DFT results

1. As vacancy near the interface of Al₂O₃ on cation-terminated In₀.₅Ga₀.₅As(001), 2.0 Å into the In0.5Ga0.5As from interface 1, the upper cation-terminated (001) face of In0.5Ga0.5As against Al2O3, at a site bonded to 2 Ga + 2 In: DFT-r2SCAN (remark: one site in one model; one charge is only metastable; includes a wider rearrangement of the stack; the same calculation in HSE06 missed its lab check) (+3/+1) charge transition level above the VBM of In₀.₅Ga₀.₅As -0.63 eV, (+2/+1) charge transition level above the VBM of In₀.₅Ga₀.₅As -1.20 eV, (+1/0) charge transition level above the VBM of In₀.₅Ga₀.₅As 0.43 eV, (+1/-1) charge transition level above the VBM of In₀.₅Ga₀.₅As 0.39 eV, (0/-1) charge transition level above the VBM of In₀.₅Ga₀.₅As 0.35 eV, (-1/-2) charge transition level above the VBM of In₀.₅Ga₀.₅As 1.53 eV